According to RPBE on r2SCAN+rVV10 geometries, Pt on free-standing pristine 1L 1H-WSe₂ under +4% biaxial strain (tensile) (remark: not checked against measurements; the top is a crossing of two electronic states; assumes that the spin changes freely) has a through-plane migration barrier across the sheet from the deepest site of 1.16 eV. According to HSE06+rVV10 on r2SCAN+rVV10 geometries, single Mo atom on freestanding 1T-HfSe₂ monolayer with two Se vacancies at nearest sites on opposite faces (remark: not checked against measurements; may not be converged; the empty opening is metastable) has a through-plane migration barrier across the sheet from the deepest site of 1.31 eV. At the HSE06+rVV10 on r2SCAN+rVV10 geometries level, one V atom on free-standing monolayer GaSe with one Se vacancy in the upper face (remark: not checked against measurements; assumes that the spin changes freely; leaving the opening costs more) shows a through-plane migration barrier across the sheet from the deepest site of 2.81 eV. At the rev-vdW-DF2 on r2SCAN+rVV10 geometries level, Ag single atom on defective free-standing 1H-WSe₂ monolayer with one missing W atom (remark: not checked against measurements; leaving the opening costs more; this method shows no barrier at that structure) shows a through-plane migration barrier across the sheet from the deepest site of -0.02 eV.